r2SCAN+rVV10 with HSE06 band edges run on cubic AlP (110)/orthorhombic SrN6 (001) finished: VBO (AlP − SrN6) = 2.28 eV, CBO (AlP − SrN6) = -0.37 eV
r2SCAN+rVV10 run on cubic Si (110)/tetragonal Ga2AsP (112) [zincblende (110)], lattice match 2 (remark: not checked against measurements) finished: VBO (Si − Ga2AsP) = -0.01 eV, CBO (Si − Ga2AsP) = -0.65 eV